Calculated properties

Compound & Space group & Functional & Remark & Result \\
\hline
NaYIr5Ag5 & Cmm2 & DFT (PBEsol) & - & computed band gap 0.00 eV \\
Zn2SnGeO6 & R3 & MACE-MPA-0+D3(BJ) (machine-learned potential) & without LO-TO splitting & highest zone-center phonon 685 cm⁻¹ \\
ordered Al0.75Ga0.25Sb & P-43m & DFT (PBE) & - & volume 30.2 Å³ per atom \\
ordered Mg0.75Zn0.25F2 & Immm & DFT (PBEsol) & - & volume 11.1 Å³ per atom \\